DFT results

| formula | symmetry | theory | result |
|---|---|---|---|
| BiIn3Te2 (bismuth indium telluride) | No. 164 | r2SCAN+rVV10 | density 7.53 g/cm³; energy above competing phases 40 meV/atom; cohesive energy 2.85 eV/atom; states at Fermi level 0.30 per eV per atom |
| AlCuOS | No. 14 | r2SCAN | formation energy -1.66 eV/atom |
| Mg2GeO4 | No. 74 | r2SCAN | electronic permittivity by r2SCAN 3.17 |
| MgC2 | P42/mnm | r2SCAN | shear modulus 29 GPa; Young's modulus 78 GPa |